monoclinic Li$_4$Mn$_2$V$_3$Sb$_3$O$_{16}$ in Cm | r²SCAN+U | calculated direct gap E$_g$^dir: 0.33 eV
CsCl-type SrO | r2SCAN | modulus of rigidity: 34 GPa | elastic modulus: 92 GPa; vs experiment: SrO (cubic, Fm-3m): Young's modulus = 143 GPa (polycrystal, 293 K); SrO (rock salt, Fm-3m): shear modulus = 58.72 GPa (single crystal, 300 K, Hill average from single-crystal constants, ultrasonic pulse)
monoclinic Cs$_2$NaYBr$_6$ in P2$_1$/c | HSE06 | calculated band gap E$_g$: 5.5 eV
monoclinic Bi$_8$Cu$_7$S$_{15}$ in Pm | r2SCAN | crystal density: 6.14 g/cm³ | signed distance to the hull of all other phases (positive above): 67 meV per atom | cohesive energy per atom: 3.29 eV/atom | density of states at the Fermi level: 0.14 per eV per atom
monoclinic Li$_8$Cd$_4$InSn$_2$SbTe$_{16}$ in Pm | r²SCAN+rVV10 | magnetic moment per atom: 0.0 μB per atom
cubic RhCuAl$_2$ in Fm$\bar{3}$m, (211) slab | r2SCAN | γ$_{surf}$: 1.8 J m⁻²
orthorhombic Sr$_7$Cu$_{16}$SnO$_{24}$ in Pmm2 | r²SCANh | cell volume per atom: 13 Å3/atom
monoclinic Pt$_2$InGa in P2$_1$/m, slab: large | RPBE (remark: −0.41 eV on another face) | difference in energy of adsorption (H minus S) at the GGA-RPBE level: -0.06 eV
LuCuZn2O4 in P-3m1, (10-10) surface | r2SCAN | γ$_{surf}$: 1.0 J m⁻²
rhombohedral HgPtO$_3$ in R$\bar{3}$c | a learned potential, on a structure that the potential relaxed and DFT didn't | volume after relaxation with a machine-learning interatomic potential instead of DFT: 11.48 Å3/atom | MLIP formation energy (MLIP-relaxed structure, no DFT relaxation): -0.426 eV/atom | energy relative to competing phases from a machine-learning potential, on a geometry optimized with the potential but not with DFT: 130 meV per atom
Li2MgSiTe2Se2 in Pmn21 | HSE06 | calculated direct gap E$_g$^dir: 2.10 eV | calculated E$_g$ (with SOC): 2.04 eV
K2Ba5Mg4Mn8As12 in I4/mmm | r²SCAN+rVV10 | elongation ratio of the Wulff shape: 1 | flatness of the Wulff construction: 4.45 | Wulff area ratio A$_{hkl}$/A$_{total}$ for the dominant form: 68 % | average surface energy of the equilibrium crystal shape: 0.45 J m⁻² | E$_{form}$ (5 nm NP): -0.847 eV/atom | Wulff shape sphericity Ψ: 0.65
tetragonal Zn$_2$Al in P4/mmm | r2SCAN | crystal density: 5.86 g/cm³ | signed distance to the hull of all other phases (positive above): 24 meV per atom | cohesive energy per atom: 2.15 eV/atom | density of states at the Fermi level: 0.31 per eV per atom
Sn3Se4S in C2/m | r²SCAN+rVV10 | crystal density: 4.50 g/cm³ | signed distance to the hull of all other phases (positive above): 71 meV per atom | cohesive energy per atom: 3.40 eV/atom | density of states at the Fermi level: 0.30 per eV per atom
tetragonal Sc$_2$Ti$_3$Si$_4$ in P4$_1$2$_1$2 | r2SCAN | enthalpy of formation: -0.9 eV/atom
hexagonal Fe$_3$As in P6$_3$/mmc | r2SCAN | cell volume per atom: 13 Å3/atom